clean Pd(111), surface Pd atom (bonded to H and 9 Pd; 0.1 Å above the adsorbate-free surface's top heavy atom; one of 2 alike) beside reacted SiHCl3 (split into Cl3Si (on Pd) and H (on Pd)), adsorbed at a surface density of 0.95 × 10¹⁴ per cm² by RPBE ΔSCF on r2SCAN+rVV10 geometries (remark: its lab check passed, but had no case like this; other products may be lower) → binding energy of the Pd 3d5/2 photoemission line (zero at the Fermi level, calibrated using one measured line) 335.06 eV, palladium 3d5/2 core-electron binding energy shift (ΔCEBE) from the same level in the substrate -0.03 eV